Within r2SCAN meta-GGA, ordered Hf0.5Zr1.5C (No. 164) is found to have a work function of the most stable termination of the lowest-energy surface in the C-rich limit of 3.85 eV.